With ωB97M-V with measured sublimation enthalpies, we obtain for the reaction 1/2 [RhCl(PF3)2]2(g) + 1/2 Zn(C2H5)2(g) → Rh(s) + 1/2 ZnCl2(g) + 2 PF3(g) + 1/2 C2H4(g) + 1/2 C2H6(g) (remark: this method missed its lab check) a reaction enthalpy at 298 K of -0.18 eV.

Calculations on the reaction Al(CH3CH(CH2)CH3)3(g) + Ru(tmm)(CO)3(g) → RuAl(s) + 3 CH3C(CH2)CH3(g) + 4/3 CH3CCH(g) + 3 CO(g) + 11/6 H2(g) (tmm: trimethylenemethane) with CCSD(T) with measured sublimation enthalpies and rev-vdW-DF2's formation energy of the solid yield a reaction enthalpy at 298 K of 3.84 eV.